## an isolated pair of neutral Rh and W atoms, lowest electronic state found, the interaction energy over the bare nuclei's repulsion
scalar-relativistic r2SCAN results
remark: not checked against measurements
interatomic screening function at 0.9 Å separation: 0.00715
interatomic screening function at 1 Å separation: 0.00472

## bare Al(111), surface Al atom (bonded to 7 Al, and to O of the adsorbate; 0.3 Å above the adsorbate-free surface's top heavy atom) beside intact adsorbed MoO2Cl2, coverage 0.91 per nm²
RPBE ΔSCF on r2SCAN+rVV10 geometries results
remark: its lab check passed, but had no case like this; partly dissociated, with a bond stretched by over 18%; at best metastable, as a reacted form is lower
BE(Al 2p3/2) relative to the Fermi edge with single-line experimental calibration: 72.78 eV
aluminum 2p3/2 core-electron binding energy shift (ΔCEBE) from the same level in the substrate: 0.13 eV

## gas-phase reaction Ru(CO)3 → Ru(CO)2 + CO
ωB97M-V//PBE0-D3(BJ) results
remark: this method missed its lab check; a ground state's spin is unsure
bond dissociation enthalpy (BDE) at 298 K: 148.7 kJ/mol
ΔG (298 K, 1 bar): 107 kJ/mol
ΔG (500 K, 1 bar): 77 kJ/mol
ΔG (700 K, 1 bar): 47 kJ/mol

## 5-layer stack of BN in Ab Ca Ab Bc Ca stacking, stacking listed bottom to top, anions in uppercase
HSE06 on r2SCAN+rVV10 geometries results
remark: not checked against measurements
CBM at M vs. vacuum (top surface): -0.862 eV
CBM weight on layer 1 from the bottom: 1 %
CBM weight on layer 2 from the bottom: 7 %
CBM weight on layer 3 from the bottom: 23 %
CBM weight on layer 4 from the bottom: 40 %
CBM weight on layer 5 from the bottom: 29 %

## c-[C(CH2CH3)CH2CH2CHCH] adsorbed on NiSi2(111) with Si termination
rev-vdW-DF2 results
shortest C–Si bond length between adsorbate and surface: 1.94 Å
d_max(C-C) within the adsorbate: 1.55 Å

## gaseous SiCpF3, name: (cyclopentadienyl)trifluorosilane
ωB97X-D3(BJ) results
Hirshfeld atomic charge of Si: 0.58 e
Hirshfeld charge on the Cp ligand: -0.01 e
charge on each fluorine atom by Hirshfeld partitioning: -0.18 e

## 1.5% biaxially compressed SiO2/Si(001), O atom (bonded to 2 Si at 1.63 to 1.64 Å with an angle of 141°; 0.4 Å into the Si from the interface) in a stack
r2SCAN ΔSCF on HSE06 geometries results
remark: atoms' shifts narrowly missed their lab check; one small model of the interface; includes this model's interface dipole
O 1s BE shift (reference: mean peak position inside the amorphous SiO2 film): -1.46 eV

## the reaction CH3C(CH)(CH3)NH2* → CH3C(CH)CH3* + NH2* on Cu(111)
RPBE//rev-vdW-DF2 results
E_a from the adsorbed reactant: 1.15 eV

## Na + Lu system (two neutral atoms in free space), lowest potential curve found, separated-atom asymptote set to zero
scalar-relativistic MP2 results
remark: not checked against measurements
potential energy of interaction with the atoms 0.6 Å apart: 613.8 eV
potential energy of interaction with the atoms 0.7 Å apart: 350.0 eV
potential energy of interaction with the atoms 0.8 Å apart: 211.8 eV
potential energy of interaction with the atoms 0.9 Å apart: 135.4 eV
potential energy of interaction with the atoms 1 Å apart: 90.01 eV
potential energy of interaction with the atoms 1.1 Å apart: 60.87 eV

## zinc-blende GaAs (space group F-43m), interstitial Ga, charge +1, atom: Ga with 4 Ga at 2.64 Å and 6 As at 2.88 Å, part of the defect
r2SCAN ΔSCF results
remark: such values missed their lab check, which had only other elements; one k-point can split like atoms by about 0.3 eV
Ga 2p core-level shift relative to the perfect crystal: 0.10 eV
Ga 2p BE shift due to initial-state effects, relative to the perfect lattice: 0.10 eV
screening contribution to the Ga 2p binding-energy shift with respect to the pristine crystal: 0.00 eV

## a-InGaZnO4 obtained at a quenching rate of 3 K ps⁻¹, In atom (bonded to 5 O; to 6 O without the defect; 2.36 Å from the defect) at an O vacancy (charge 0; the missing O was bonded to 2 In and 1 Ga; nearest metals Ga at 1.6 Å, In at 1.8 Å, In at 2.4 Å, Ga at 3.3 Å and Zn at 3.4 Å)
DFT-r2SCAN results
remark: not checked against measurements; a learned potential made the glass; with the core hole its sign may differ
In 1s binding energy shift without final-state effects, relative to the In average in the defect-free film: 0.31 eV
defect-induced initial-state shift in the In 1s binding energy of the same atom: 0.32 eV

## gas-phase reaction ScCl3 + H2O2 → Sc(OOH)Cl2 + HCl
collision-limit rate theory on r2SCAN-D4//ωB97X-D3(BJ) results
remark: the same calculation in ωB97M-V missed its lab check on rates; no saddle was found, and the real rate may be far lower
log10 of an upper bound on the high-pressure-limit rate coefficient in cm³ molecule⁻¹ s⁻¹ at 100 °C: -9.4
log10 of an upper bound on the high-pressure-limit rate coefficient in cm³ molecule⁻¹ s⁻¹ at 200 °C: -9.3
log10 of an upper bound on the high-pressure-limit rate coefficient in cm³ molecule⁻¹ s⁻¹ at 300 °C: -9.3
log10 of an upper bound on the high-pressure-limit rate coefficient in cm³ molecule⁻¹ s⁻¹ at 400 °C: -9.3

## non-crystalline In–Ga–Zn oxide with [In]:[Ga]:[Zn] = 4:2:3, Zn atom (bonded to 4 O; 3.59 Å from the defect) at an O vacancy holding one H (charge +1; as H on metal; the missing O was bonded to 3 In and 1 Zn; nearest metals In at 1.9 Å, Zn at 2.0 Å, In at 2.5 Å, In at 3.1 Å and Zn at 3.5 Å)
DFT-r2SCAN results
remark: not checked against measurements; a learned potential made the glass; without the cell's charged background, about 0.2 eV higher per unit of positive charge; with the core hole its sign may differ
Zn 1s binding energy shift without final-state effects, relative to the Zn average in the defect-free film: 0.41 eV
defect-induced initial-state shift in the Zn 1s binding energy of the same atom: 0.30 eV

## hafnon (HfSiO4), aluminum–hydrogen defect pair (Al_{Si}–H_{i}), charge 0, C1 symmetry, atom: the defect's H, with 1 O and 1 Hf as neighbours
DFT-r2SCAN results
largest principal self-force constant with all other atoms frozen: 40.0 eV/Å²
second-largest eigenvalue of the single-atom Hessian (all other atoms frozen): 4.77 eV/Å²
smallest eigenvalue of the on-site force-constant matrix with all other atoms held fixed: 1.98 eV/Å²
decrease in harmonic zero-point energy on replacing hydrogen with deuterium: 91 meV

## BaAg (space group Pnma), relaxed using the r2SCAN functional, b the shortest axis and a the longest
LAK results
specific Sharvin conductance, (111) plane: 0.253 ×10¹⁵ S/m²

## Sc-substituted m-phase HfO2 (P21/c) with a Sc cation fraction of 18.8% and a compensating O-vacancy fraction of 4.69%, fully relaxed Hf26Sc6O61 supercell, one special quasi-random structure
HSE06 on r2SCAN+rVV10 geometries results
remark: not checked against measurements
computed E_gap (counting any defect levels): 5.5 eV

## beta-Si3N4, iron incorporated on the silicon sublattice (Fe_{Si}), charge -2, spin 2, about Cs symmetry, nucleus: Si with 4 N at 1.65 to 1.75 Å, 3.08 Å from the atom with the most spin
DD-PBE0 on HSE06 geometries results
remark: the isotropic part lacks core polarization
isotropic HFCC of ²⁹Si: -0.84 MHz
²⁹Si dipolar hyperfine coupling T (A∥ = a_iso + 2T): -0.40 MHz

## bare C54-TiSi2(001), tetrakis(dimethylamido)hafnium adsorbed on a full inhibitor layer of acetic acid (bound by AcOH → C2H3O2* + H*; 3.2 per nm²), 1.57 nm² cell
r2SCAN+rVV10 results
remark: not checked against measurements; the slab has a lower form
E_ads of the molecule (negative = bound): -1.02 eV

## the gas-phase reaction SbH2(NMe2) → SbH + HNMe2
r2SCAN-D4//PBE0-D3(BJ) results
remark: not checked against measurements; the products need a change of spin
single-step enthalpy barrier at 298 K: 150.2 kJ/mol

## GeH4 on the bare p(2×2)-reconstructed Ge(100) surface with buckled dimers, associative (non-dissociative) adsorption at 0.78 nm⁻²
rev-vdW-DF2//r2SCAN+rVV10 results
remark: the same calculation in r2SCAN+rVV10 missed its lab check; at best metastable, as a reacted form is lower in r2SCAN+rVV10
adsorption energy, defined as E(adsorbate/surface) − E(surface) − E(free adsorbate): -0.30 eV

## SiMe3(NHSiMe3) adsorbed on diamond(100)-(2×1), with one H on each dimer atom, associative (non-dissociative) adsorption at 0.99 nm⁻²
r2SCAN+rVV10 results
shortest non-bonded adsorbate H to surface H distance: 2.13 Å

## CH2CHCCH adsorbed on Rh(211)
RPBE//rev-vdW-DF2 results
remark: the same calculation in rev-vdW-DF2 missed its lab check on binding energies
Gibbs adsorption energy within the harmonic approximation at 200 °C and 10 Pa: -1.00 eV
Gibbs adsorption energy within the harmonic approximation at 300 °C and 10 Pa: -0.69 eV
Gibbs adsorption energy within the harmonic approximation at 400 °C and 10 Pa: -0.39 eV

## AlN, boron–carbon defect pair (B_{Al}–C_{N}), ground-state structure at each charge state q
DD-r2SCAN results
remark: not checked against measurements
(+2/0) level relative to the valence band maximum: 1.54 eV
pressure coefficient of the energy separation from the VBM up to the (+2/0) level: -17 meV/GPa
linear pressure coefficient of E_CBM − ε(+2/0): 61 meV/GPa

## gaseous GeMe3Br, name: bromotrimethylgermane
r2SCAN-D4//ωB97X-D3(BJ) results
remark: not checked against measurements; the ion is at best metastable
VDE (anion optimizes to a loose complex of fragments): 3.22 eV

## amorphous SiO2 with 4.1 OH groups/nm², C atom (in a molecule with no bond to the surface; bonded to H, 2 C and Ru; C-C 1.43 to 1.52 Å, C-Ru 2.18 Å; one of 4 alike) of intact adsorbed (benzene)(1,3-cyclohexadiene)ruthenium, coverage 0.69 × 10¹⁴ cm⁻²
HSE06 ΔSCF on r2SCAN+rVV10 geometries results
remark: not checked against measurements; one small patch, and a learned potential made the glass; the surface is metastable, as it has a lower form
core-level C 1s binding-energy shift (relative to C bonded to H, 2 C and Ru in gaseous Ru(C6H6)(chd), 1.43, 1.52 and 2.16 Å from its heavy neighbours): 0.13 eV

## hydroxylated monoclinic HfO2(-111), with 2.3 terminal OH and 2.3 bridging OH per nm², reaction (O)2Hf(NMe2)2* + H2O → (O)2Hf(NMe2)(OH)* + HNMe2 (co-reactant's ligand exchange; following O-H* + Hf(NMe2)4 → O-Hf(NMe2)3* + HNMe2 and then O-H* + O-Hf(NMe2)3* → (O)2Hf(NMe2)2* + HNMe2; the grafted Hf is bonded to four O of the surface), 1.31 nm² cell
r2SCAN+rVV10 results
remark: not checked against measurements
E_ads before reaction (negative = bound): -1.55 eV
E_rxn (separated products vs. separated reactants): -0.48 eV
energy of the adsorbed products relative to the separated reactants, before desorption: -1.73 eV
desorption energy of the gaseous product: 1.25 eV

## gaseous Mo(NH2O)(OH)Cl2
r2SCAN-D4//ωB97X-D3(BJ) results
remark: the singlet is spin-contaminated, so the true gap may be twice this
energy of the singlet state with respect to the triplet state: 40.3 kJ/mol

## bare Si0.5Ge0.5(100), with buckled dimers (p(2×2)), etch step Cl2(g) → Cl (on 1 Ge) + Cl (on 1 Si) (Cl2 breaking its Cl-Cl bond), cell area 1.22 nm²
r2SCAN+rVV10 results
remark: not checked against measurements; one random arrangement of the alloy
ΔE_rxn from isolated reactants to product: -4.78 eV

## stannite-type Cu2HgSnTe4, r²SCAN geometry
PBEsol + Boltzmann transport with a constant mean free path results
remark: not checked against measurements; without dispersion, so weakly bound layers or chains may lie too far apart; its Fermi surface is small, so slight doping could change this greatly; it has a gap, or nearly one, in some functional, so may be no metal
transverse orbital magnetoresistance ratio averaged over three axes for field times mean free path of 100 T nm: 4.6 %
transverse orbital magnetoresistance ratio averaged over three axes for field times mean free path of 1000 T nm: 190 %
ordinary (orbital) longitudinal magnetoresistance averaged over three axes at a field–mean-free-path product of 100 T nm: 1.9 %
ordinary (orbital) longitudinal magnetoresistance averaged over three axes at a field–mean-free-path product of 1000 T nm: 16 %

## the aqueous cleavage of the Si-C bond of Si(OH)2F-CH2SiH3 (a cluster model of SiC or SiCO) by OH⁻, 3 further explicit waters, etchant at 1 mol/L, associative path
ωB97M-V/SMD//B3LYP-D4 results
remark: this method missed its lab check
E_el(reactant complex) − E_el(separated reactants): -95.4 kJ/mol
electronic energy of the first transition state (Si–O bond formation with 2 hydrogen transfers) with respect to the isolated reactants: -39.3 kJ/mol
electronic energy of INT (adduct) relative to infinitely separated reactants: -86.7 kJ/mol
electronic energy of TS2 (Si-C bond cleavage and H transfer) relative to the separated reactants: 22.6 kJ/mol
E_el(product complex) − E_el(separated reactants): -167.3 kJ/mol

## gaseous TiCp2, name: bis(cyclopentadienyl)titanium
B2GP-PLYP-D3(BJ)//ωB97X-D3(BJ) results
remark: not checked against measurements
ionisation energy (vertical): 5.78 eV
adiabatic ionisation potential (AIP): 5.68 eV

## RuAl (space group Pm-3m), Ar trapped at a vacancy of Al, Ar next to 7 Al and 7 Ru, one Ru atom moved from its own site to a site of Al
PBEsol on rescaled r2SCAN geometries results
remark: not checked against measurements; the small cell strains the interstitial, raising its energy; the lone vacancy reconstructs, with one Ru atom moved from its own site to a site of Al
binding energy of interstitial argon to the vacancy excluding ZPE (positive for attraction): 5.80 eV
E_b(Ar–vacancy) for interstitial Ar (positive = bound, incl. r²SCAN ZPE): 5.82 eV